Computed values

The reaction [C6H5N]H* + HfCpCl3 → [C6H5N]Hf(C5H5)Cl2* + HCl (HfCpCl3 = trichloro(cyclopentadienyl)hafnium) at a full inhibitor layer of aniline (bound by aniline → C6H6N* + ½ H2; 1.9 per nm²) on clean Ru(0001) (1.57 nm² of surface per supercell) was studied in rev-vdW-DF2//r2SCAN+rVV10 (remark: not checked against measurements; a higher saddle may lie on the way; from a constrained structure, not a true saddle; the true top may be higher), where its apparent activation energy relative to the separated reactants equals -0.44 eV and its activation barrier from the adsorbed state equals 1.72 eV.

The reaction [C4H9S]* + Mo(NMe2)4 → NMe2* + [C4H9S]Mo(NMe2)3 (Mo(NMe2)4 = tetrakis(dimethylamido)molybdenum) at a full inhibitor layer of butanethiol (bound by BuSH → C4H9S* + ½ H2; 5.9 per nm²), less one molecule per cell, on clean Mo(110) (1.54 nm² of surface per supercell) was studied in r2SCAN+rVV10 (remark: not checked against measurements; from a constrained structure, not a true saddle; its electronic state is in doubt), where its apparent activation energy relative to the separated reactants equals 5.86 eV and its activation barrier from the adsorbed state equals 6.38 eV.

The reaction AsH3(g) → AsH2* + H* (dissociative adsorption) at the two atoms of one dimer (bare Ge and bare Ge) on clean Si0.75Ge0.25(001)-2×1, strained to the lattice of Si (−1.0%) (2.36 nm² cell) was studied in rev-vdW-DF2//r2SCAN+rVV10 (remark: r2SCAN+rVV10 missed its lab check on barriers; one random arrangement of the alloy), where its TS energy vs. separated reactants equals 0.07 eV and its reverse barrier equals 1.54 eV.

Within optB88-vdW//r2SCAN+rVV10, the reaction Mo(CO)6 → Mo(CO)5* + CO at a full inhibitor layer of acetic acid (bound by AcOH + OH* → C2H3O2* + H2O; 3.4 per nm²) on a-SiO2 with a surface OH coverage of 4.1 per nm² (1.45 nm² of surface per supercell) (remark: not checked against measurements; one patch of a glass that a learned potential made; the slab has a lower form) is found to have an apparent activation energy relative to the separated reactants of 0.56 eV, an activation barrier from the adsorbed state of 1.41 eV, an E_TS(inhibited) − E_TS(uninhibited), each at its best site of 0.42 eV, an E(adsorbed products) − E(separated reactants) of 0.21 eV and a ΔE, separated reactants → separated products of 0.50 eV.

The reaction OH* + PhCOOH → C7H5O2* + H2O (PhCOOH = benzoic acid) on a-Al2O3 with a surface OH coverage of 7.2 per nm² (1.11 nm² of surface per supercell) was studied in ωB97M-V//r2SCAN+rVV10 (remark: r2SCAN+rVV10 missed its lab check on barriers; a lower path may exist; an unconfirmed saddle; one patch of a glass that a learned potential made; the slab has a lower form), where its apparent activation energy relative to the separated reactants equals -1.15 eV.

The reaction O-H* + Hf(MeCp)2Me2 → O-Hf(MeCp)Me2* + MeCpH (Hf(MeCp)2Me2 = dimethylbis(methylcyclopentadienyl)hafnium) at a full inhibitor layer of (dimethylamino)trimethylsilane (bound by SiMe3(NMe2) + H* → SiC3H9* + C2H7N; 2.5 per nm²) on amorphous HfO2 with 6.7 OH per nm² (1.19 nm² cell) was studied in HSE06-D3(BJ)//r2SCAN+rVV10 (remark: not checked against measurements; from a constrained structure, not a true saddle; one patch of a glass that a learned potential made), where its apparent activation energy relative to the separated reactants equals 2.98 eV, its activation barrier from the adsorbed state equals 3.87 eV and its E_TS(inhibited) − E_TS(uninhibited), each at its best site equals 3.14 eV.

The reaction O-[C5H13O2Si]* + Ru(EtCp)2 → O-Ru(EtCp)* + [C5H13O2Si]EtCp (Ru(EtCp)2 = bis(ethylcyclopentadienyl)ruthenium) at a full inhibitor layer of trimethoxy(propyl)silane (bound by Si(nPr)(OMe)3 + H* → SiC5H13O2* + CH4O; 1.6 per nm²) on a-Ta2O5 with a surface OH coverage of 4.7 per nm² (1.27 nm² of surface per supercell) was studied in HSE06-D3(BJ)//r2SCAN+rVV10 (remark: not checked against measurements; a higher saddle may lie on the way; from a constrained structure, not a true saddle; one patch of a glass that a learned potential made; the products lie above the transition state; the slab has a lower form), where its apparent activation energy relative to the separated reactants equals 3.64 eV.

The reaction WF6 → WF5* + F* at a full inhibitor layer of acetylacetone (enol) (bound by Hacac + NH2* → C5H7O2* + NH3; 3.4 per nm²) on a-Si3N4 slab terminated by NH2 (4.3 nm⁻²) and NH (4.3 nm⁻²) (1.16 nm² of surface per supercell) was studied in rev-vdW-DF2//r2SCAN+rVV10 (remark: not checked against measurements; from a constrained structure, not a true saddle; its edge-sharing tetrahedra may be unusually reactive; one patch of a glass that a learned potential made; the slab has a lower form), where its apparent activation energy relative to the separated reactants equals 1.40 eV and its E_TS(inhibited) − E_TS(uninhibited), each at its best site equals 1.72 eV.